Calculated properties

compound & space group & system & theory & remark & result \\
\hline
Au₂Br₇Rb & No. 1 & - & HSE06 & - & calculated smallest valence-to-conduction band separation at the same k-point 1.59 eV \\
CoI₆ & No. 86 & - & r²SCAN+U & - & formation energy per atom -0.12 eV atom⁻¹ \\
MoB3P5 & P63mc & no spin & r2SCAN & - & cell volume per atom 13.2 A^3/atom \\
AsInMn & No. 129 & transition: Néel & PBE linear response & - & Curie-Weiss temperature from linear response -921 K \\
TiPtBe & Pnma & - & r2SCAN & - & theoretical density 10.25 g/cc; E_hull (compound itself excluded from the hull) 54 meV per atom; atomization energy per atom 5.49 eV atom⁻¹; D(E_F) 0.60 per eV per atom \\
F₆Rb₃Sc & No. 148 & - & HSE06 & - & calculated energy gap 8.52 eV \\
Ba2AuCl2F3 & Cmme & - & r2SCAN & - & formation energy per atom -2.98 eV atom⁻¹ \\
AgAu₂I₆In & No. 82 & - & PBE & - & formation energy per atom -0.26 eV atom⁻¹ \\
Ni₂O₁₁Ta₄ & No. 1 & - & PBE & - & theoretical density 7.90 g/cc; E_hull (compound itself excluded from the hull) 157 meV per atom; atomization energy per atom 6.77 eV atom⁻¹ \\
F₆MnPd & No. 148 & - & r2SCAN & - & cell volume per atom 12.2 A^3/atom \\
BrCl₄OP & No. 8 & - & optB86b-vdW & - & cell volume per atom 29.0 A^3/atom \\
B₂C₃Nb₃W & No. 160 & - & r2SCAN & - & theoretical density 9.29 g/cc; atomization energy per atom 7.46 eV atom⁻¹; D(E_F) 0.27 per eV per atom \\
I₇Li₇Sn₃Te₃ & No. 123 & - & r²SCAN with spin-orbit coupling & - & valence-band-edge spin splitting calculated with r²SCAN 0.000 meV; Rashba parameter at the VBM (r2SCAN) 0.00 eV Å; CB-edge spin splitting Δ_c from r2SCAN 0.000 meV; r²SCAN conduction-band-edge Rashba constant 0.00 eV Å; valence-band-edge valley splitting calculated with r²SCAN 0.000 meV \\
F₂Ni₉O₈ & No. 12 & - & r²SCAN+U & the magnetic order is undecided & net magnetic moment μ 0.00 μ_B/atom \\
ThIn3 & Pm-3m & - & r2SCAN & - & shear modulus 35.1 GPa; tensile modulus 91 GPa \\
AlKO₈Pt₃ & No. 166 & - & r2SCAN & - & K_0 53 GPa \\
As₇K₂Rb & No. 2 & - & r2SCAN & - & ε_elec from r2SCAN 5.21 \\
D019 MoRh3 & P63/mmc & - & r2SCAN & - & net magnetic moment μ 0.00 μ_B/atom \\
AsCsMnS₂Zr & No. 63 & - & r²SCAN+rVV10 & - & theoretical density 4.48 g/cc; atomization energy per atom 4.58 eV atom⁻¹ \\
Co₂Cs₇O₁₀ & No. 69 & - & r²SCAN+U & - & formation energy per atom -1.25 eV atom⁻¹ \\
CrCsTe₂ & No. 194 & - & r2SCAN & - & theoretical density 5.56 g/cc; E_hull (compound itself excluded from the hull) -5 meV per atom; atomization energy per atom 2.97 eV atom⁻¹ \\
Co₄Y & No. 139 & - & r2SCAN & - & formation energy per atom -0.05 eV atom⁻¹ \\
N₂OSnZn₂ & No. 36 & - & HSE06 & - & calculated energy gap 1.57 eV \\
Cs2GdGaO4 & P21 & - & r2SCAN & the magnetic order is undecided & maximum local moment m_max 6.79 μB; μ_0M_s 0.49 T; min(E_non-FM) − E_FM 0.0 meV per magnetic atom \\